Simulation summary

H-covered Si(001)-2×1 with unrebonded SB steps, reaction Si2H6(g) + H* → SiH3* + SiH4(g) (exchange with a surface group; the molecule's Si atom gives one of its own H atoms to the leaving group, and takes the surface's) at a surface Si atom at a step's edge, 4.73 nm² cell
functional: ωB97M-V//r²SCAN+rVV10 with a CCSD(T) cluster correction
remark: not checked against measurements
ΔE‡ (from the adsorbed state): 1.88 eV
ETS − E(separated reactants): 1.48 eV
backward barrier from the adsorbed products: 1.96 eV
overall reaction barrier, maximum energy rise from any state to a subsequent state, including product desorption: 1.88 eV